Within r2SCAN, K₃Tm(PO₄)₂ in P2₁/m is found to have an E_f of -2.8 eV/atom. Nb3Ni2Pt3 in Immm was studied in r2SCAN, where its E_f equals -0.5 eV/atom.